With DD-r²SCAN, we obtain for zirconium incorporated on the silicon sublattice adjacent to zirconium incorporated on the silicon sublattice in low quartz (SiO2) (N↑ − N↓ equivalent to 0 μB at q = 0 and 1 μB at q = -1, higher-lying local minimum at q = -1) (remark: the same atoms are lower as another defect; the pair isn't bound at some charges; such values missed their lab check) a reorganization energy in charge state 0, from the optimized geometry of charge state -1 of 1.53 eV and a reorganization energy in charge state -1, from the optimized geometry of charge state 0 of 1.44 eV.
Calculations on C on O's site next to C on O's site in HfO2 [Pca21] (charge -1, spin 1/2, on the O site with 4 Hf at a mean 2.18 Å and the O site with 4 Hf at a mean 2.18 Å, about C1 symmetry, nucleus: C with 1 C at 1.48 Å and 4 Hf at 2.14 to 2.45 Å, part of the defect, 1.48 Å from the atom with the most spin) with HSE06 hybrid DFT (remark: the electron may be partly the host's own) yield a smallest-magnitude principal value of the ¹³C hyperfine tensor of -18.3 MHz, a principal ¹³C hyperfine coupling constant of intermediate magnitude of -20.4 MHz, a ¹³C hyperfine principal value Azz (largest in magnitude) of 34.0 MHz and a core-polarization contribution to the ¹³C isotropic hyperfine coupling constant of -19.2 MHz.